Calculated properties

Task: estimate the DFT (r2SCAN) result for Ba2Zn3InAl4 intermetallic in P-4m2, No. 115.
Answer: interband ε2 (0.5 eV) 43, interband ε2 (0.75 eV) 27, interband ε2 (1 eV) 16, interband ε2 (1.25 eV) 15, interband ε2 (1.5 eV) 17 and interband ε2 (2 eV) 23

Q: What does DFT (r2SCAN) give for HfPdPt intermetallic in I4mm, No. 107?
A: The interband ε2 (3 eV) is 11 and the interband ε2 (5 eV) is 14.

Task: estimate the DFT (r2SCAN) result for LaZn12 intermetallic in I4/mmm, No. 139.
Answer: interband ε2 (3 eV) 13 and interband ε2 (5 eV) 5.1

Task: estimate the DFT (r2SCAN) result for strontium palladium copper antimonide (Sr2Pd5Cu2Sb) in P4/mbm, No. 127.
Answer: interband ε2 (3 eV) 13 and interband ε2 (5 eV) 6.1

Q: What does r2SCAN+rVV10 give for zirconium tantalum selenide (Zr3TaSe8) in R-3m, No. 166?
A: The interband ε2 (3 eV) is 3.2 and the interband ε2 (5 eV) is 11.

Q: What does DFT (r2SCAN) give for Ta2Au in I4/mmm?
A: The interband ε2 (0.5 eV) is 32, the interband ε2 (0.75 eV) is 25, the interband ε2 (1 eV) is 29, the interband ε2 (1.25 eV) is 27, the interband ε2 (1.5 eV) is 31 and the interband ε2 (2 eV) is 22.

Task: estimate the DFT (r2SCAN) result for Mg3Pt12Sn intermetallic in P4/mmm, No. 123.
Answer: interband ε2 (3 eV) 13 and interband ε2 (5 eV) 6.3

Q: What does r2SCAN+rVV10 give for GaLa4PS2 in P2/m, No. 10?
A: The interband ε2 (0.5 eV) is 30, the interband ε2 (0.75 eV) is 29, the interband ε2 (1 eV) is 23, the interband ε2 (1.25 eV) is 15, the interband ε2 (1.5 eV) is 11 and the interband ε2 (2 eV) is 5.7.

Task: estimate the DFT (r2SCAN) result for scandium zinc oxide (Sc3ZnO) in C2/m, No. 12.
Answer: interband ε2 (0.5 eV) 59, interband ε2 (0.75 eV) 47, interband ε2 (1 eV) 35, interband ε2 (1.25 eV) 25, interband ε2 (1.5 eV) 18 and interband ε2 (2 eV) 13

Task: estimate the DFT (r2SCAN) result for strontium zinc silicide (Sr2Zn3Si) in Fmmm, No. 69.
Answer: interband ε2 (0.5 eV) 61, interband ε2 (0.75 eV) 50, interband ε2 (1 eV) 32, interband ε2 (1.25 eV) 28, interband ε2 (1.5 eV) 24 and interband ε2 (2 eV) 10

Task: estimate the DFT (r2SCAN) result for MgIn4 intermetallic in P4/mmm, No. 123.
Answer: interband ε2 (3 eV) 4.2 and interband ε2 (5 eV) 0.90

Task: estimate the DFT (r2SCAN) result for Ti6C3O2 in C2/m, No. 12.
Answer: interband ε2 (3 eV) 8.3 and interband ε2 (5 eV) 8.3

Task: estimate the DFT (r2SCAN) result for BaZn2GaSn in I4mm.
Answer: interband ε2 (3 eV) 17 and interband ε2 (5 eV) 5.8

Q: What does DFT (r2SCAN) give for Ti3CrAl2 in Cmmm?
A: The interband ε2 (3 eV) is 20 and the interband ε2 (5 eV) is 6.5.

Task: estimate the DFT (r2SCAN) result for Hf5C4O in C2/m, No. 12.
Answer: interband ε2 (3 eV) 8.4 and interband ε2 (5 eV) 8.2

Task: estimate the DFT (r2SCAN) result for palladium telluride (Pd13Te3) in Fd-3m, No. 227.
Answer: interband ε2 (0.5 eV) 105, interband ε2 (0.75 eV) 50, interband ε2 (1 eV) 28, interband ε2 (1.25 eV) 27, interband ε2 (1.5 eV) 20 and interband ε2 (2 eV) 16